First-principles data

| Formula | Method | Remark | Result |
|---|---|---|---|
| a-Ta0.71Ti0.29O2.35 | r2SCAN+rVV10 | a learned potential made the glass | harmonic heat capacity (500 K) 0.408 J/(g K); harmonic heat capacity (600 K) 0.423 J/(g K) |
| a-InSnOx (In:Sn = 52:48) | r2SCAN+rVV10 | a learned potential made the glass | electronic dielectric constant 4.39; static dielectric constant 16.2 |